Calculated properties

Crystal	Space group	System	Functional	Remark	Result
NbMo$_{2}$SiC$_{4}$	P3m1	P3m1 configuration, 10% heteroatomic pairs	HSE06	-	density of states within about 0.4 eV of the Fermi level 0.358 states/eV per atom
NbWB$_{2}$	P1	P1 configuration, 60% heteroatomic pairs	PBEsol	doubtful: it relaxed to a cell whose proportions differ from the given one's by over 8%	density of states within about 0.4 eV of the Fermi level 0.346 states/eV per atom; energy relative to the Amm2 order -0.516 meV/atom
Zr3TaAu8	Immm	on the lattice of TaNb3Au8	HISS	-	density of states within about 0.4 eV of the Fermi level 0.320 states/eV per atom
WTiO$_{4}$	I4$_{1}$md	-	LDA	-	density of states within about 0.4 eV of the Fermi level 0.522 states/eV per atom
Ti2Ta2SSe7	P3m1	on the lattice of Hf2Ta2SSe7	OFR2	-	density of states within about 0.4 eV of the Fermi level 0.493 states/eV per atom
HfNbTaTiC4	P-1	-	HSE06	-	density of states within about 0.4 eV of the Fermi level 0.229 states/eV per atom
Co$_{3}$Pt$_{5}$	Cmmm	opposite spins on successive (100) layers	PBEsol	-	density of states within about 0.4 eV of the Fermi level 1.405 states/eV per atom; largest spin moment on one atom 1.919 μB; energy relative to the ferromagnetic start 44.35 meV per Co atom
Pd$_{2}$CuSb	Immm	-	r2SCAN	-	density of states within about 0.4 eV of the Fermi level 0.424 states/eV per atom
Nb2WReS8	Pm	-	HSE06	-	density of states within about 0.4 eV of the Fermi level 0.199 states/eV per atom
HfZrTi$_{6}$Mn$_{4}$	I4/mmm	at 10 gigapascals	r2SCAN	doubtful: the average over energy may be far from the value at the Fermi level itself, and can even change the other way	density of states within about 0.4 eV of the Fermi level 1.059 states/eV per atom
Ti$_{9}$Mn$_{3}$CN$_{2}$	P-3m1	-	optPBE-vdW	-	density of states within about 0.4 eV of the Fermi level 0.975 states/eV per atom; spin polarisation near the Fermi level -12.35 %; largest spin moment on one atom 3.016 μB
Co3Si	Pm-3m	no spin	LDA	-	density of states within about 0.4 eV of the Fermi level 1.565 states/eV per atom
Co$_{3}$PdSe$_{4}$S$_{4}$	C2/m	-	r2SCAN+rVV10	-	density of states within about 0.4 eV of the Fermi level 0.523 states/eV per atom
SrCaMgSi$_{7}$	P-4m2	-	PBEsol	doubtful	density of states within about 0.4 eV of the Fermi level 0.324 states/eV per atom
La$_{3}$YSc$_{2}$O$_{6}$	C2/m	uniaxial [001] strain of +0.5%	r2SCAN	-	density of states within about 0.4 eV of the Fermi level 0.329 states/eV per atom; energy relative to the unstrained cell 0.212 meV/atom; uniaxial stress, positive in tension 0.704 GPa
Ca$_{3}$NbFe$_{2}$S$_{9}$	P-3m1	-	r2SCAN	-	density of states within about 0.4 eV of the Fermi level 0.369 states/eV per atom; spin polarisation near the Fermi level -29.76 %; largest spin moment on one atom 3.257 μB